Calculated properties

## amorphous In-Ga oxide (In:Ga = 1:1), O atom (bonded to 2 In and 1 Ga; 2.44 Å from the defect) at interstitial H (charge -1; as a hydroxyl; nearest metals In at 2.5 Å, In at 2.5 Å, In at 2.6 Å, In at 2.8 Å and Ga at 3.0 Å)
HSE06 on r2SCAN geometries results
remark: such values missed their lab check; a learned potential made the glass; metals trap two of the electrons, and in HSE06 such forms are almost never as stable as charge +1; includes a lasting rearrangement of the glass
C_Q (e²qQ/h) of ¹⁷O: 4.45 MHz

## amorphous phase of In-Ga-Zn-O with 1:4:1 cation stoichiometry, O atom (bonded to 2 In, 1 Ga and 1 Zn; 2.73 Å from the defect) at interstitial H (charge +1; as a hydroxyl; nearest metals Ga at 2.4 Å, Zn at 2.5 Å, In at 2.6 Å, In at 2.8 Å and Zn at 3.4 Å)
HSE06 on r2SCAN geometries results
remark: such values missed their lab check; a learned potential made the glass
C_Q (e²qQ/h) of ¹⁷O: 1.43 MHz

## a-InGaO (In:Ga = 1:2), O atom (bonded to 1 In and 2 Ga at 1.88 to 2.08 Å), no defects, quench #3
DFT (r2SCAN) results
remark: such values missed their lab check; a learned potential made the glass
C_Q (e²qQ/h) of ¹⁷O: 4.70 MHz
asymmetry parameter η of the electric field gradient tensor: 0.43

## a-InZnO (In:Zn = 1:2), O atom (bonded to 3 In; 3.70 Å from the defect) at an O vacancy (charge 0; the missing O was bonded to 2 In and 2 Zn; nearest metals In at 1.8 Å, Zn at 1.8 Å, Zn at 2.5 Å, In at 2.7 Å and Zn at 3.1 Å)
DFT (r2SCAN) results
remark: such values missed their lab check; a learned potential made the glass
C_Q (e²qQ/h) of ¹⁷O: 3.64 MHz
asymmetry parameter η of the electric field gradient tensor: 0.74

## amorphous phase of In-Ga-Zn-O with 1:3:6 cation stoichiometry, O atom (bonded to 1 In and 3 Zn; to 1 In, 1 Ga and 2 Zn without the defect; 3.60 Å from the defect) at an O vacancy (charge 0; the missing O was bonded to 2 Ga and 1 Zn; nearest metals Ga at 1.0 Å, Ga at 2.0 Å, Zn at 2.4 Å, Zn at 3.1 Å and Zn at 3.6 Å)
HSE06 on r2SCAN geometries results
remark: such values missed their lab check; a learned potential made the glass; the sign means little, as η is near 1
C_Q (e²qQ/h) of ¹⁷O: 1.79 MHz

## a-GaZnO (Ga:Zn = 2:1), O atom (bonded to 2 Ga and 2 Zn at 1.91 to 2.08 Å), no defects, quench #5
DFT (r2SCAN) results
remark: such values missed their lab check; a learned potential made the glass; the sign means little, as η is near 1
C_Q (e²qQ/h) of ¹⁷O: 1.95 MHz
asymmetry parameter η of the electric field gradient tensor: 0.98

## a-GaZnO (Ga:Zn = 1:5), O atom (bonded to 1 Ga and 3 Zn; 2.95 Å from the defect) at interstitial H (charge +1; as a hydroxyl; nearest metals Zn at 2.3 Å, Zn at 2.3 Å, Zn at 2.5 Å, Zn at 2.6 Å and Zn at 2.6 Å)
DFT (r2SCAN) results
remark: such values missed their lab check; a learned potential made the glass
C_Q (e²qQ/h) of ¹⁷O: 3.97 MHz
asymmetry parameter η of the electric field gradient tensor: 0.79

## amorphous phase of In-Ga-Zn-O with 3:2:1 cation stoichiometry, O atom (bonded to 3 In and 1 Ga; 2.74 Å from the defect) at an O vacancy holding one H (charge +1; as H on metal; the missing O was bonded to 3 In and 1 Ga; nearest metals In at 2.1 Å, In at 2.3 Å, In at 2.3 Å, Ga at 2.4 Å and Ga at 3.7 Å)
HSE06 on r2SCAN geometries results
remark: such values missed their lab check; a learned potential made the glass
C_Q (e²qQ/h) of ¹⁷O: -1.71 MHz

## amorphous InGaZnO4 of low density (4.75 g/cm³), O atom (bonded to 2 In and 1 Zn; 3.59 Å from the defect) at an O vacancy with one H 4.1 Å away (charge +1; as H on metal; the missing O was bonded to 2 Ga and 1 Zn; the metals nearest to the vacant site are Zn at 2.0 Å, Ga at 2.5 Å, Ga at 3.3 Å, In at 3.6 Å and In at 3.7 Å)
LAK on r2SCAN geometries results
remark: such values missed their lab check; a learned potential made the glass; includes a lasting rearrangement of the glass
C_Q (e²qQ/h) of ¹⁷O: 5.03 MHz

## amorphous phase of In-Ga-Zn-O with 3:1:2 cation stoichiometry, O atom (bonded to 3 In and 1 Zn; 3.67 Å from the defect) at interstitial H (charge +1; as a hydroxyl; nearest metals In at 2.4 Å, In at 2.4 Å, Ga at 2.4 Å, Zn at 2.6 Å and Zn at 3.2 Å)
HSE06 on r2SCAN geometries results
remark: such values missed their lab check; a learned potential made the glass
C_Q (e²qQ/h) of ¹⁷O: -2.21 MHz

## amorphous phase of In-Ga-Zn-O with 2:3:1 cation stoichiometry, O atom (bonded to 2 Ga; to 2 In and 1 Ga without the defect; 1.82 Å from the defect) at an O vacancy (charge +2; the missing O was bonded to 2 Ga and 1 Zn; nearest metals Ga at 1.7 Å, Ga at 2.3 Å, Zn at 2.5 Å, Ga at 3.4 Å and Zn at 3.7 Å)
HSE06 on r2SCAN geometries results
remark: such values missed their lab check; a learned potential made the glass; includes a lasting rearrangement of the glass; the sign means little, as η is near 1
C_Q (e²qQ/h) of ¹⁷O: 6.26 MHz

## amorphous In-Zn oxide (In:Zn = 5:1), O atom (bonded to 2 In and 2 Zn; 3.10 Å from the defect) at an O vacancy with one H 2.8 Å away (charge -1; as H on metal; the missing O was bonded to 2 In and 1 Zn; the metals nearest to the vacant site are In at 1.8 Å, Zn at 1.9 Å, In at 2.5 Å, Zn at 2.7 Å and In at 3.6 Å)
HSE06 on r2SCAN geometries results
remark: such values missed their lab check; a learned potential made the glass; it may ionize in a larger cell; metals trap two of the electrons, and in HSE06 such forms are almost never as stable as charge +1
C_Q (e²qQ/h) of ¹⁷O: -3.84 MHz

## a-InGaO (In:Ga = 1:5), O atom (bonded to 3 Ga at 1.85 to 1.94 Å) (the lower in coupling of 2 such), no defects, quench #5
HSE06 on r2SCAN geometries results
remark: such values missed their lab check; a learned potential made the glass
C_Q (e²qQ/h) of ¹⁷O: 5.03 MHz

## a-InZnO (In:Zn = 1:3), O atom (bonded to 4 Zn; 3.17 Å from the defect) at an O vacancy with one H 2.2 Å away (charge -1; as H on metal; the missing O was bonded to 1 In and 3 Zn; the metals nearest to the vacant site are Zn at 1.6 Å, In at 1.9 Å, Zn at 2.1 Å, Zn at 2.2 Å and Zn at 3.2 Å)
LAK on r2SCAN geometries results
remark: such values missed their lab check; a learned potential made the glass; the structure isn't a minimum in HSE06; it may ionize in a larger cell; metals trap two of the electrons, and in HSE06 such forms are almost never as stable as charge +1
C_Q (e²qQ/h) of ¹⁷O: 2.91 MHz

## amorphous phase of In-Ga-Zn-O with 1:2:1 cation stoichiometry, O atom (bonded to 3 In and 1 Zn; 3.56 Å from the defect) at interstitial H (charge -1; as a hydroxyl; nearest metals In at 2.5 Å, Zn at 2.6 Å, In at 2.7 Å, In at 2.7 Å and Zn at 2.8 Å)
DFT (r2SCAN) results
remark: such values missed their lab check; a learned potential made the glass; it may ionize in a larger cell; metals trap two of the electrons, and in HSE06 such forms are almost never as stable as charge +1; includes a lasting rearrangement of the glass
C_Q (e²qQ/h) of ¹⁷O: 3.45 MHz
asymmetry parameter η of the electric field gradient tensor: 0.52

## amorphous In-Ga-Zn oxide (In:Ga:Zn = 10:1:1), O atom (bonded to 2 In and 1 Ga; 3.19 Å from the defect) at interstitial H (charge +1; as a hydroxyl; nearest metals In at 2.8 Å, Zn at 2.8 Å, In at 2.9 Å, Ga at 3.4 Å and In at 3.7 Å)
LAK on r2SCAN geometries results
remark: such values missed their lab check; a learned potential made the glass; includes a lasting rearrangement of the glass
C_Q (e²qQ/h) of ¹⁷O: 4.35 MHz

## amorphous phase of In-Ga-Zn-O with 1:3:2 cation stoichiometry, O atom (bonded to 1 In, 2 Ga and 1 Zn; 3.83 Å from the defect) at an O vacancy with one H 3.9 Å away (charge -1; as H on metal; the missing O was bonded to 1 Ga and 3 Zn; the metals nearest to the vacant site are Ga at 1.6 Å, Zn at 1.6 Å, Ga at 2.0 Å, Ga at 3.2 Å and Ga at 3.3 Å)
DFT (r2SCAN) results
remark: such values missed their lab check; a learned potential made the glass; it may ionize in a larger cell; metals trap two of the electrons, and in HSE06 such forms are almost never as stable as charge +1
C_Q (e²qQ/h) of ¹⁷O: 3.67 MHz
asymmetry parameter η of the electric field gradient tensor: 0.85

## a-GaZnO (Ga:Zn = 1:1), O atom (of a hydroxyl; neighbours Ga at 1.88 Å (which has 5 O), Zn at 2.12 Å (4 O); H at 0.970 Å; 0.97 Å from the defect) at interstitial H (charge +1; as a hydroxyl; nearest metals Ga at 2.4 Å, Zn at 2.7 Å, Ga at 2.8 Å, Zn at 2.8 Å and Ga at 3.4 Å)
DFT (r2SCAN) results
remark: such values missed their lab check; a learned potential made the glass; the sign means little, as η is near 1
C_Q (e²qQ/h) of ¹⁷O: 6.95 MHz
asymmetry parameter η of the electric field gradient tensor: 0.95

## amorphous phase of In-Ga-Zn-O with 1:1:2 cation stoichiometry, O atom (neighbours Ga at 1.85 Å (which has 4 O), Zn at 1.99 Å (3 O), Zn at 2.07 Å (3 O), Zn at 2.10 Å (4 O); 2.45 Å from the defect) at an O vacancy (charge 0; the missing O was bonded to 1 Ga and 3 Zn; nearest metals Ga at 1.4 Å, Zn at 1.7 Å, Zn at 1.7 Å, Zn at 2.3 Å and Zn at 3.3 Å)
HSE06 on r2SCAN geometries results
remark: such values missed their lab check; a learned potential made the glass
C_Q (e²qQ/h) of ¹⁷O: -2.18 MHz
asymmetry parameter η of the electric field gradient tensor: 0.24

## glassy In2O3, O atom (bonded to 4 In; 3.78 Å from the defect) at an O vacancy (charge 0; the missing O was bonded to 4 In; nearest metals In at 1.9 Å, In at 2.1 Å, In at 2.3 Å, In at 2.8 Å and In at 3.9 Å)
LAK on r2SCAN geometries results
remark: such values missed their lab check; a learned potential made the glass; the structure isn't a minimum in HSE06; it may ionize in a larger cell
C_Q (e²qQ/h) of ¹⁷O: -1.84 MHz

## a-InZnO (In:Zn = 2:1), O atom (bonded to 4 In; 3.52 Å from the defect) at an O vacancy holding two H (charge +2; as one H on metal and a hydroxyl; the missing O was bonded to 2 In and 2 Zn; nearest metals Zn at 2.2 Å, In at 2.2 Å, Zn at 2.3 Å, In at 2.6 Å and In at 2.9 Å)
LAK on r2SCAN geometries results
remark: such values missed their lab check; a learned potential made the glass; includes a lasting rearrangement of the glass
C_Q (e²qQ/h) of ¹⁷O: 1.61 MHz

## amorphous In-Zn oxide (In:Zn = 1:5), O atom (bonded to 4 Zn; to 1 In and 3 Zn without the defect; 2.85 Å from the defect) at interstitial H (charge -1; as a hydroxyl; nearest metals Zn at 2.4 Å, Zn at 2.4 Å, Zn at 2.7 Å, Zn at 2.7 Å and Zn at 3.0 Å)
DFT (r2SCAN) results
remark: such values missed their lab check; a learned potential made the glass; it may ionize in a larger cell; metals trap two of the electrons, and in HSE06 such forms are almost never as stable as charge +1; includes a lasting rearrangement of the glass
C_Q (e²qQ/h) of ¹⁷O: 1.37 MHz
asymmetry parameter η of the electric field gradient tensor: 0.79

## amorphous In-Ga-Zn oxide (In:Ga:Zn = 4:1:1), O atom (bonded to 3 In and 1 Zn at 2.13 to 2.23 Å), defect-free, quenched sample 5
DFT (r2SCAN) results
remark: such values missed their lab check; a learned potential made the glass
C_Q (e²qQ/h) of ¹⁷O: -2.39 MHz
asymmetry parameter η of the electric field gradient tensor: 0.33

## amorphous phase of In-Ga-Zn-O with 5:1:6 cation stoichiometry, O atom (bonded to 1 In and 3 Zn; 2.86 Å from the defect) at an O vacancy with one H 2.4 Å away (charge -1; as H on metal; the missing O was bonded to 1 In and 2 Zn; the metals nearest to the vacant site are Zn at 1.5 Å, Zn at 1.6 Å, In at 2.4 Å, Zn at 2.8 Å and Zn at 2.9 Å)
LAK on r2SCAN geometries results
remark: such values missed their lab check; a learned potential made the glass; it may ionize in a larger cell; metals trap two of the electrons, and in HSE06 such forms are almost never as stable as charge +1
C_Q (e²qQ/h) of ¹⁷O: 0.76 MHz

## a-InZnO (In:Zn = 1:1), O atom (bonded to 2 In and 2 Zn; 3.68 Å from the defect) at an O vacancy holding two H (charge 0; as two H on metals; the missing O was bonded to 3 In; nearest metals In at 1.9 Å, In at 2.3 Å, In at 2.4 Å, Zn at 3.2 Å and Zn at 3.3 Å)
DFT (r2SCAN) results
remark: such values missed their lab check; a learned potential made the glass; includes a lasting rearrangement of the glass
C_Q (e²qQ/h) of ¹⁷O: -1.33 MHz
asymmetry parameter η of the electric field gradient tensor: 0.64

## a-InGaO (In:Ga = 2:1), O atom (bonded to 2 In and 1 Ga; 2.79 Å from the defect) at an O vacancy holding one H (charge +1; as H on metal; the missing O was bonded to 4 In; nearest metals In at 2.1 Å, In at 2.1 Å, In at 2.4 Å, In at 2.5 Å and Ga at 3.4 Å)
HSE06 on r2SCAN geometries results
remark: such values missed their lab check; a learned potential made the glass
C_Q (e²qQ/h) of ¹⁷O: 5.10 MHz

## a-GaZnO (Ga:Zn = 5:1), O atom (bonded to 3 Ga and 1 Zn; 3.47 Å from the defect) at interstitial H (charge -1; as H on metal; nearest metals Zn at 1.7 Å, Ga at 1.7 Å, Zn at 2.5 Å, Ga at 2.9 Å and Ga at 3.1 Å)
DFT (r2SCAN) results
remark: such values missed their lab check; a learned potential made the glass; usually not the lowest form at this charge
C_Q (e²qQ/h) of ¹⁷O: 3.46 MHz
asymmetry parameter η of the electric field gradient tensor: 0.73

## glassy Ga2O3, O atom (bonded to 3 Ga; 3.38 Å from the defect) at an O vacancy holding one H (charge -1; as H on metal; the missing O was bonded to 3 Ga; nearest metals Ga at 1.6 Å, Ga at 1.9 Å, Ga at 2.1 Å, Ga at 3.2 Å and Ga at 3.4 Å)
HSE06 on r2SCAN geometries results
remark: such values missed their lab check; a learned potential made the glass; metals trap two of the electrons
C_Q (e²qQ/h) of ¹⁷O: 5.92 MHz

## amorphous phase of In-Ga-Zn-O with 1:1:4 cation stoichiometry, O atom (bonded to 1 Ga and 3 Zn at 1.79 to 2.43 Å), no defects, quench #5
DFT (r2SCAN) results
remark: such values missed their lab check; a learned potential made the glass
C_Q (e²qQ/h) of ¹⁷O: 3.70 MHz
asymmetry parameter η of the electric field gradient tensor: 0.56

## a-InGaO (In:Ga = 3:1), O atom (of a hydroxyl; neighbours In at 2.13 Å (which has 6 O), Ga at 2.20 Å (5 O), In at 2.25 Å (6 O); H at 0.974 Å; 0.97 Å from the defect) at interstitial H (charge +1; as a hydroxyl; nearest metals Ga at 2.2 Å, In at 2.6 Å, In at 2.6 Å, In at 2.7 Å and In at 2.7 Å)
LAK on r2SCAN geometries results
remark: such values missed their lab check; a learned potential made the glass
C_Q (e²qQ/h) of ¹⁷O: -6.30 MHz
asymmetry parameter η of the electric field gradient tensor: 0.40

## amorphous phase of In-Ga-Zn-O with 2:1:3 cation stoichiometry, O atom (bonded to 1 In and 3 Zn at 1.95 to 2.11 Å), no defects, quench #6
DFT (r2SCAN) results
remark: such values missed their lab check; a learned potential made the glass; the sign means little, as η is near 1
C_Q (e²qQ/h) of ¹⁷O: -2.35 MHz
asymmetry parameter η of the electric field gradient tensor: 0.96